Simulation summary

## Ag2NiCr2Se6 [C2/m], neutral Se vacancy (site 2 of 2), 33-atom cell
PBEsol results
electronic DOS in a window of about ±0.4 eV centered on the Fermi energy: 0.442 states/eV per atom
spin polarisation near the Fermi level: -3.82 %
total magnetic moment per cell: 0.473 Bohr magnetons
largest atomic spin magnetic moment: 2.714 Bohr magnetons

## AlMo6Ti [Pm-3, no. 200], Zn substitutional on Al (Zn_Al), substituted fraction x = 1/4
r²SCAN results
electronic DOS in a window of about ±0.4 eV centered on the Fermi energy: 0.625 states/eV per atom

## Nb3S8W [Cm, no. 8]
HSEsol results
electronic DOS in a window of about ±0.4 eV centered on the Fermi energy: 0.473 states/eV per atom

## BiSc2Se [R3m, no. 160], neutral vacant Se site (Va_Se), 28-atom supercell
LDA results
electronic DOS in a window of about ±0.4 eV centered on the Fermi energy: 0.696 states/eV per atom

## Cu4GaTe5 [Cm]
BEEF-vdW results
electronic DOS in a window of about ±0.4 eV centered on the Fermi energy: 0.536 states/eV per atom

## IrLaSr [P3m1, no. 156], neutral La self-interstitial (La_i), 27-atom supercell
GAM results
electronic DOS in a window of about ±0.4 eV centered on the Fermi energy: 0.749 states/eV per atom

## D022 NbAl3 [I4/mmm], Be substituting for Al (site 1 of 2), 16.7% Be
AM05 results
electronic DOS in a window of about ±0.4 eV centered on the Fermi energy: 0.323 states/eV per atom

## AsBiPSn4 [P21/m, no. 11]
r²SCAN results
electronic DOS in a window of about ±0.4 eV centered on the Fermi energy: 0.346 states/eV per atom
ΔE_mix vs. R-3m Sn4BiP2 and R-3m Sn4BiAs2: 2.194 meV atom⁻¹

## Ga3InPt4Y2 [P-4m2, no. 115]
TM results
electronic DOS in a window of about ±0.4 eV centered on the Fermi energy: 0.505 states/eV per atom

## C2N2Nb3Ti [I4/mmm, no. 139]
OFR2 results
electronic DOS in a window of about ±0.4 eV centered on the Fermi energy: 0.423 states/eV per atom

## BiPt2Y2 [P4/mbm, no. 127], Hf substitutional on Y (Hf_Y), substituted fraction x = 1/12
r²SCAN results
remark: doubtful
electronic DOS in a window of about ±0.4 eV centered on the Fermi energy: 0.393 states/eV per atom

## Bi2CaP2Pt7 [I4/mmm, no. 139]
r²SCAN results
electronic DOS in a window of about ±0.4 eV centered on the Fermi energy: 0.336 states/eV per atom

## In3SbTe2 [C2/m, no. 12], Cl substitutional on Te (Cl_Te), substituted fraction x = 1/10
PBEsol+D3 results
electronic DOS in a window of about ±0.4 eV centered on the Fermi energy: 0.328 states/eV per atom

## CrFeGa2Rh4 [P4/mmm, no. 123]
r2SCAN+rVV10 results
electronic DOS in a window of about ±0.4 eV centered on the Fermi energy: 0.450 states/eV per atom
spin polarisation near the Fermi level: 46.95 %
largest atomic spin magnetic moment: 3.448 Bohr magnetons

## ZrSe [P63/mmc]
GFN1-xTB (tight binding) results
electronic DOS in a window of about ±0.4 eV centered on the Fermi energy: 2.808 states/eV per atom

## Cu2GeSTe2 [Cm, no. 8]
LDA results
electronic DOS in a window of about ±0.4 eV centered on the Fermi energy: 0.330 states/eV per atom

## In9Sn2Bi [P4/mmm]
HSE06 results
electronic DOS in a window of about ±0.4 eV centered on the Fermi energy: 0.445 states/eV per atom

## HfTiNi2Cu2In2 [P-4m2]
HSE06 results
electronic DOS in a window of about ±0.4 eV centered on the Fermi energy: 0.327 states/eV per atom

## Cr2GeMnTe6 [R3, no. 146]
r²SCAN results
electronic DOS in a window of about ±0.4 eV centered on the Fermi energy: 0.327 states/eV per atom
spin polarisation near the Fermi level: 64.04 %
largest atomic spin magnetic moment: 3.747 Bohr magnetons

## Cl5IRu2 [Amm2, no. 38], neutral vacant Cl site (Va_Cl) (site 2 of 3), 32-atom supercell
BEEF-vdW results
electronic DOS in a window of about ±0.4 eV centered on the Fermi energy: 0.779 states/eV per atom

## Ca3Cu3Zn8 [C2/m, no. 12], neutral vacant Cu site (Va_Cu) (4-fold site), 28-atom supercell
v2-sregTM results
electronic DOS in a window of about ±0.4 eV centered on the Fermi energy: 0.411 states/eV per atom

## PtAu2Zn [I-4m2], Ag substituting for Pt, 1 in 8
PBEsol results
electronic DOS in a window of about ±0.4 eV centered on the Fermi energy: 0.262 states/eV per atom

## AuCa2Ga4Pd3 [P-4m2, no. 115], neutral Pd antisite on the Ga site (Pd_Ga) (site 3 of 3), 30-atom supercell
r²SCAN results
electronic DOS in a window of about ±0.4 eV centered on the Fermi energy: 0.444 states/eV per atom

## AlCo3Nb2 [P63/mmc, no. 194]
r2SCAN+rVV10 results
electronic DOS in a window of about ±0.4 eV centered on the Fermi energy: 1.182 states/eV per atom